First-principles data

- Cd5ZnS3Se3 (P3m1): Stillinger-Weber (force field) (remark: without LO-TO splitting) top optical phonon 437 cm-1
- MoTe2, isolated sheet, -1.6% uniaxial strain in its plane, at right angles to a shortest lattice vector: Stillinger-Weber (force field) (remark: without LO-TO splitting) top optical phonon 330 cm-1
- MnI2, sheet: PBE (remark: without LO-TO splitting) top optical phonon 185 cm-1
- Li2HCl (R-3m, no. 166), +1% uniaxial strain along [1-100]: PBEsol (remark: without LO-TO splitting) top optical phonon 744 cm-1